Calculated properties

| crystal | method | remark | E − E(P31c) [meV atom⁻¹] |
|---|---|---|---|
| willemite-II Si₃N₄ | GGA-PBE | - | 96.87 |
| phenacite-type Ge₃N₄ | TPSS | doubtful: it includes the strain energy of another functional's geometry | 4.27 |